{"formula": "rhombohedral ZnSiF6", "sg": "R-3", "xc": "HSE06", "theoretical band gap [eV]": 8.60}
{"formula": "tetragonal HfGaAl2", "sg": "I4/mmm", "xc": "r²SCAN", "volume [Å³/atom]": 17.0}
{"formula": "rhombohedral Ba2SrMg2In2", "sg": "R-3m", "xc": "r²SCAN", "bulk modulus [GPa]": 16}
{"formula": "monoclinic Tl3Sc2SbSe6", "sg": "C2/m", "xc": "r²SCAN+rVV10", "electrons per atom (filled shells, Sb 5p)": 2.4, "electrons per atom (filled shells, Se 4p)": 4.6, "band centre from the valence band top (filled shells, Se 4p) [eV]": -2.97}